Task: estimate the hybrid DFT (HSE06) result for Mn on Si's site in Si2N2O (space group Cmc21) (in its lowest form at each charge) (remark: the supercell may bias an open shell's anisotropy; not checked against measurements).
Answer: minimum principal component of the elastic dipole tensor, charge state -1, Fermi level at the valence band maximum (positive for expansion) 4.5 eV, intermediate principal value of the force dipole tensor (elastic dipole, positive for dilation of the crystal) in the -1 charge state, EF at the valence band top 9.3 eV and P_max(q = -1, EF = E_VBM), largest eigenvalue of the elastic dipole tensor (positive = expansion) 14.1 eV

Task: estimate the DFT (r2SCAN) result for Se(Si)-V(Si) in 4H-SiC (in the energetically most favorable arrangement on its migration route) (remark: a rival form or path lies close; not checked against measurements).
Answer: minimum principal component of the elastic dipole tensor, charge state -2, Fermi level at the valence band maximum (positive for expansion) -7.7 eV, intermediate principal value of the force dipole tensor (elastic dipole, positive for dilation of the crystal) in the -2 charge state, EF at the valence band top 3.1 eV and P_max(q = -2, EF = E_VBM), largest eigenvalue of the elastic dipole tensor (positive = expansion) 10.7 eV

Task: estimate the hybrid DFT (HSE06) result for interstitial H in diamond-cubic Ge (space group Fd-3m) (in its lowest form at each charge).
Answer: minimum principal component of the elastic dipole tensor, charge state +1, Fermi level at the valence band maximum (positive for expansion) 4.2 eV, intermediate principal value of the force dipole tensor (elastic dipole, positive for dilation of the crystal) in the +1 charge state, EF at the valence band top 4.2 eV and P_max(q = +1, EF = E_VBM), largest eigenvalue of the elastic dipole tensor (positive = expansion) 8.4 eV

Q: What does hybrid DFT (HSE06) give for interstitial F in MgO (space group Fm-3m) (in the lowest form on its migration path) (remark: not checked against measurements)?
A: The minimum principal component of the elastic dipole tensor, charge state +1, Fermi level at the valence band maximum (positive for expansion) is 11.2 eV, the intermediate principal value of the force dipole tensor (elastic dipole, positive for dilation of the crystal) in the +1 charge state, EF at the valence band top is 14.3 eV and the P_max(q = +1, EF = E_VBM), largest eigenvalue of the elastic dipole tensor (positive = expansion) is 21.8 eV.

Task: estimate the hybrid DFT (HSE06) result for Ti(Zr) in monoclinic ZrO2 (lowest-energy structure taken separately for each charge) (remark: not checked against measurements).
Answer: algebraically smallest eigenvalue of Pij, the elastic dipole tensor, in the 0 charge state (positive if the crystal expands) -10.1 eV, P2 (q = 0), elastic dipole tensor eigenvalue with P1 ≤ P2 ≤ P3 (positive for expansion) -6.9 eV and P1 in the 0 charge state (elastic dipole principal values ordered P1 ≥ P2 ≥ P3, positive for dilatation of the crystal) -5.3 eV

Task: estimate the hybrid DFT (HSE06) result for vanadium incorporated on the gallium sublattice in monoclinic InGaZnO4 (space group P2/m) (cation-ordered cell, minimum-energy defect configuration for every charge state) (remark: not checked against measurements).
Answer: minimum principal component of the elastic dipole tensor, charge state +2, Fermi level at the valence band maximum (positive for expansion) -0.6 eV, intermediate principal value of the force dipole tensor (elastic dipole, positive for dilation of the crystal) in the +2 charge state, EF at the valence band top 3.3 eV and P_max(q = +2, EF = E_VBM), largest eigenvalue of the elastic dipole tensor (positive = expansion) 11.2 eV

Task: estimate the hybrid DFT (HSE06) result for Mo(i) in orthorhombic HfO2 (space group Pca21) (in the energetically most favorable arrangement on its migration route) (remark: a rival form or path lies close; not checked against measurements).
Answer: minimum principal component of the elastic dipole tensor, charge state +2, Fermi level at the valence band maximum (positive for expansion) 14.1 eV, intermediate principal value of the force dipole tensor (elastic dipole, positive for dilation of the crystal) in the +2 charge state, EF at the valence band top 22.0 eV and P_max(q = +2, EF = E_VBM), largest eigenvalue of the elastic dipole tensor (positive = expansion) 26.4 eV

Task: estimate the hybrid DFT (HSE06) result for Ti(Zn)-V(Zn) in wurtzite ZnO (in the energetically most favorable arrangement on its migration route) (remark: a rival form or path lies close; not checked against measurements).
Answer: algebraically smallest eigenvalue of Pij, the elastic dipole tensor, in the 0 charge state (positive if the crystal expands) 2.1 eV, P2 (q = 0), elastic dipole tensor eigenvalue with P1 ≤ P2 ≤ P3 (positive for expansion) 4.2 eV and P1 in the 0 charge state (elastic dipole principal values ordered P1 ≥ P2 ≥ P3, positive for dilatation of the crystal) 4.8 eV